Calculated properties

At the r²SCAN+rVV10 level, the reaction Si3H8(g) → SiH(SiH3)2* + H* (dissociative adsorption; SiH(SiH3)2 goes to the Ge rest atom and H to the Ge adatom) at an adatom and the nearest rest atom (bare Ge and bare Ge) on clean Ge(111) 2×2 surface with Ge adatoms (lateral cell area of 1.66 nm²) shows a Si-Ge internuclear distance across the new bond in the optimized product structure of 2.40 Å and a H-Ge internuclear distance across the new bond in the optimized product structure of 1.60 Å.